Within rVV10, a free-standing 2D crystal of VSCl (C2/m, #12) (1 monolayer) is found to have a density of states within about 0.2 eV of the Fermi level of 0.461 states/eV per atom, a spin polarisation near the Fermi level of -45.35 % and a largest spin moment on one atom of 0.460 μB. Within HSE06 hybrid DFT, a Ca2HfO4(1 0 0) slab (Pbam, #55) (t_film = 14.2 Å) is found to have a mean distance to the nearest neighbour of 2.133 Å, a distance between the film's outermost nuclei of 13.65 Å and a shortest distance between two atoms of 1.954 Å. a Fr2AsOF5(1 0 0) slab (I4mm, #107) (t_film = 9.5 Å) was studied in DFT (PBEsol) (remark: doubtful: the cell isn't fully relaxed), where its ionization potential equals 6.0 eV. Within r2SCAN meta-GGA, an Y3Te2Se(1 1 0) slab (I4/mmm, #139) (t_film = 8.9 Å) is found to have a work function of 2.6 eV. Within SevenNet-0 (machine-learned potential), FeRu3Al12 (Amm2, #38) is found to have a highest zone-centre vibration of the computed cell of 360.9 cm⁻¹ and an energy of mixing from FeAl3 and RuAl3 in the P42/mnm structure of -25.69 meV/atom. Te substituting for P (site 1 of 3) in Ga4Al3P3Sb4 (Cm) (1 in 9) was studied in optB86b-vdW, where its computed gap between filled and empty levels equals 0.000 eV. The (101) surface of Ti2VIr3 (P4/mmm) (11.0 Å film) was studied in DFT (PBEsol), where its work function equals 3.9 eV. Within DFT (PBEsol), a Hf2CoSn(1 0 0) slab (P21/m, #11) (t_film = 5.4 Å) is found to have a work function of 4.3 eV. Within r2SCAN meta-GGA, a neutral Ge vacancy defect (v_{Ge}) in GeSi2 (P63/mmc, #194) (Si-rich case, periodic cell with 36 atoms) is found to have a defect formation energy of 2.9 eV. a Sc3RuPt2(10-10) slab (P-3m1, #164) (t_film = 7.9 Å) was studied in DFT (PBEsol), where its surface energy equals 1.8 J/m². The (11-20) surface of HfNb2WN4 (P-6m2) (4.5 Å film) was studied in DFT (PBEsol), where its density of states within about 0.2 eV of the Fermi level equals 0.411 states/eV per atom. a Sc2NS(11-20) slab (P63/mmc, #194) (t_film = 6.6 Å) was studied in optPBE-vdW, where its work function equals 3.3 eV.